fluorinated anatase TiO2(101), with 10.3 F per nm², reaction Ti* + 4 F* + CH4(g) → Ti vacancy + TiF3(CH3)(g) + HF(g) at a top Ti atom (originally bonded to 4 O and 2 F), 1.16 nm² cell / RPBE//r2SCAN+rVV10 (remark: r2SCAN+rVV10 missed its lab check on which materials etch) / energy change of the overall reaction per etched atom 3.23 eV
bulk crystalline In2O3 (Ia-3), etch reaction 1/2 In2O3(s) + 3 HCl(g) + CO(g) → InCl3(CO)(g) + 1.5 H2O(g) / HSE06-D3(BJ)//r2SCAN+rVV10 (remark: only r2SCAN+rVV10 has a lab check's verdict; the last uptake includes an O atom's return to its site) / energy change of the overall reaction per etched atom -0.67 eV
(10-14) facet of NiCl2, reaction Ni* + 2 Cl* + CF3COOH(g) → Ni vacancy + NiCl(CF3COO)(g) + HCl(g) at a top Ni atom (originally bonded to 5 Cl), 1.44 nm² supercell / HSE06-D3(BJ)//r2SCAN+rVV10 (remark: r2SCAN+rVV10 missed its lab check on which materials etch) / energy change of the overall reaction per etched atom 3.59 eV
bulk crystalline ZrF4 (C2/c), etch reaction ZrF4(s) + PMe3(g) → ZrF4(PMe3)(g) / RPBE//r2SCAN+rVV10 (remark: only r2SCAN+rVV10 has a lab check's verdict) / energy change of the overall reaction per etched atom -0.14 eV
pristine α-Al2O3(0001), reaction Al* + 3 HCl(g) + 2 pyridine(g) → Al vacancy holding 3 H + AlCl3(py)2(g) (py = pyridine) at a top Al atom (originally bonded to 3 O), 1.37 nm² supercell / r2SCAN+rVV10 (remark: not checked against measurements) / energy change of the overall reaction per etched atom -3.94 eV
bulk crystalline SnF4 (I4/mmm), etch reaction SnF4(s) + 4 CH4(g) → Sn(CH3)4(g) + 4 HF(g) / RPBE//r2SCAN+rVV10 (remark: only r2SCAN+rVV10 has a lab check's verdict) / energy change of the overall reaction per etched atom 3.46 eV
(111) facet of CdF2, reaction Cd* + 2 F* + CH4(g) → Cd vacancy + CdF(CH3)(g) + HF(g) at a top Cd atom (originally bonded to 7 F), 1.50 nm² supercell / rev-vdW-DF2//r2SCAN+rVV10 (remark: r2SCAN+rVV10 missed its lab check on which materials etch) / energy change of the overall reaction per etched atom 4.17 eV
β-ZrF4(100), reaction Zr* + 4 F* + 2 CO(g) → Zr vacancy + ZrF4(CO)2(g) at a top Zr atom (originally bonded to 6 F), 1.54 nm² cell / r2SCAN+rVV10 (remark: not checked against measurements) / energy change of the overall reaction per etched atom 2.83 eV
fluorinated (-111) facet of m-ZrO2 carrying 18.0 F per square nanometre, reaction Zr* + 4 F* + 4 HBr(g) → Zr vacancy + ZrBr4(g) + 4 HF(g) at a top Zr atom (originally bonded to already come out onto the surface, 6.4 Å from its site, and has 6 F), 1.33 nm² cell of a rebuilt version of the surface / r2SCAN+rVV10 (remark: this method missed its lab check on which materials etch; the surface has many rebuilt forms, and lower ones may exist; the surface is metastable, as it has a lower form) / energy change of the overall reaction per etched atom 3.22 eV
bulk crystalline AlF3 (R-3c), etch reaction AlF3(s) + N2H4(g) → AlF3(N2H4)(g) / ωB97M-V//r2SCAN+rVV10 (remark: only r2SCAN+rVV10 has a lab check's verdict) / energy change of the overall reaction per etched atom 1.45 eV
bulk ZnO (P63mc), etch reaction ZnO(s) + 2 HCl(g) + 2 PMe3(g) → ZnCl2(PMe3)2(g) + H2O(g) / RPBE//r2SCAN+rVV10 (remark: only r2SCAN+rVV10 has a lab check's verdict) / energy change of the overall reaction per etched atom -2.09 eV
fluorinated (-111) facet of m-ZrO2 carrying 18.0 F per square nanometre, reaction Zr* + 4 F* + SiCl4(g) → Zr vacancy + ZrF3Cl(g) + SiFCl3(g) at a top Zr atom (originally bonded to already come out onto the surface, 6.4 Å from its site, and has 6 F), 1.33 nm² cell of a rebuilt version of the surface / rev-vdW-DF2//r2SCAN+rVV10 (remark: r2SCAN+rVV10 missed its lab check on which materials etch; the surface has many rebuilt forms, and lower ones may exist; the surface is metastable, as it has a lower form) / energy change of the overall reaction per etched atom 1.76 eV